Simulation summary

Sn$_{2}$Pb$_{4}$Se$_{5}$Te (P3m1), In atom occupying a Pb lattice site (site 1 of 4), 1 of 12 replaced | r²SCAN (remark: doubtful: the moment doesn't fit the electron count, so bands are partly filled on this k-mesh) | total spin magnetic moment of the cell: 0.556 Bohr magnetons | highest spin magnetic moment among all atomic sites: 0.129 Bohr magnetons
W$_{5}$Ta$_{6}$Ti (Immm), (001) surface, 6.8 Å slab | HISS | electron work function: 5.08 eV
SnNiSb (Pmn2$_{1}$), Co atom occupying a Ni lattice site, 1 of 8 replaced | r²SCAN | electronic DOS in a window of about ±0.4 eV centered on the Fermi energy: 0.376 states/eV per atom
InIr$_{2}$O$_{6}$ (P$\bar{3}$1m) | SevenNet-l3i5 (machine-learned potential) (remark: doubtful: the cell is unstable against strain in DFT) | bulk elastic modulus: 131 GPa
Pt$_{4}$Co$_{2}$Mn$_{3}$Fe (Amm2) | GGA-PBEsol (remark: not the ground state) | mean Mn–neighbor distance (12 nearest neighbors): 2.689 Å
AA-stacked graphite (carbon), substitutional B atom, 1 of 36 replaced | r2SCAN+rVV10 | ΔE$_{sub}$: 1.18 eV
RhMn$_{3}$La$_{2}$P$_{4}$ (P$\bar{4}$m2), vanadium atom occupying a Mn lattice site (site 3 of 3), 1 of 9 replaced | HSE | electronic DOS in a window of about ±0.4 eV centered on the Fermi energy: 0.410 states/eV per atom
Ni$_{3}$K$_{2}$S$_{4}$ (Fddd), (010) surface, 5.0 Å slab | HSE | calculated E$_{gap}$: 1.28 eV
AlAg$_{2}$F$_{5}$ (Immm), (100) surface, 9.2 Å slab | GGA-PBEsol | ionization energy: 6.11 eV
B1 indium monoselenide, (001) surface, 11.6 Å slab | HSE12s | electronic DOS in a window of about ±0.2 eV centered on the Fermi energy: 0.364 states/eV per atom
PdCaAs (Amm2) | r²SCAN | electronic DOS in a window of about ±0.4 eV centered on the Fermi energy: 0.432 states/eV per atom
V2MoRu (P4/mmm) | r²SCAN | electronic DOS in a window of about ±0.4 eV centered on the Fermi energy: 0.612 states/eV per atom
AlCu$_{8}$ (I4/mmm), (100) surface, 7.6 Å slab | TM | electron work function: 4.55 eV
Ta4RhCo (P4/mcc) | optPBE-vdW | electronic DOS in a window of about ±0.4 eV centered on the Fermi energy: 0.872 states/eV per atom
Cu$_{2}$AgAu (Pmmm), (110) surface, 4.4 Å slab | HSE (remark: doubtful) | electron work function: 4.84 eV
Ir$_{2}$RuW$_{3}$ (P4/mmm), (101) surface, 10.7 Å slab | HSE (remark: doubtful: it includes the strain energy of another functional's geometry) | surface energy γ: 3.58 J/m2